Simulation summary

the RPA on the bulk modulus (on r2SCAN's orbitals) gives Mo2O3 (molybdenum(III) oxide) in Pbcn, no. 60 a bulk modulus K calculated within the RPA of 295 GPa.